Simulation summary

At the LDA level, Fe7Ta [Fm-3m] (lattice fixed to that of TaPd7) shows a net magnetization of 2.04 μB per atom.
According to r2SCAN+D3(BJ), anatase (TiO2) has a harmonic average of the effective mass of holes over crystal directions of 1.458 mₑ. Experimentally, it has a hole mass of 0.8 m_e (anatase, 298 K).
At the EAM (force field) level, CuCo4Ti [F-43m] shows a Voigt–Reuss–Hill shear modulus of 61.51 GPa, a Young's modulus (Voigt–Reuss–Hill average) of 162.5 GPa, an elastic tensor component C11 of 214.2 GPa, an elastic tensor component C12 of 119.9 GPa, an elastic tensor component C44 of 73.49 GPa and a Poisson's ratio νH in the Hill approximation of 0.321.
According to PBEsol, Ni3PtSi2 [P-6m2] (under 3 GPa pressure) has a density of states within about 0.2 eV of the Fermi energy of 0.546 states/eV per atom.
According to r2SCAN+D3(BJ), C5H5NTe3 [P-1] ((001) plane strained biaxially by +2.4%, remaining dimensions unchanged) has a calculated energy band gap of 0.44 eV.
According to PBEsol+U, MoCs2I6 [P-3m1] (lattice fixed to that of Cs2UI6) has a density of states within about 0.2 eV of the Fermi energy of 0.600 states/eV per atom, a spin polarization around the Fermi energy of 99.97 % and a highest spin moment of any atom of 1.549 Bohr magnetons.
At the PBEsol level, Ti4K2O9 [C2/m] (-1.2% [010] uniaxial strain) (remark: doubtful) shows a harmonic average of the effective mass of holes over crystal directions of 4.978 mₑ.
According to AM05, CsO2I [C2/c] has a calculated energy band gap of 1.47 eV.